DFT results

| Crystal | System | Theory | Remark | Site-projected s spin magnetisation (PAW sphere) [electrons] | α minus β p-electron population in the atom's PAW sphere [electrons] |
|---|---|---|---|---|---|
| amorphous InGaZnO4 (cooled at 270 K/ps) | O atom (neighbours Zn at 1.88 Å (which has 3 O), In at 2.04 Å (3 O), In at 2.08 Å (5 O); 2.81 Å from the defect) at an O vacancy holding one H (charge 0; as H on metal; the missing O was bonded to 1 In, 1 Ga and 2 Zn; nearest metals Ga at 1.9 Å, Zn at 2.4 Å, Zn at 2.5 Å, In at 2.9 Å and Ga at 3.4 Å) | HSE06 on r2SCAN geometries | a learned potential made the glass; this form is never the stable one in HSE06 | 0.004 | 0.048 |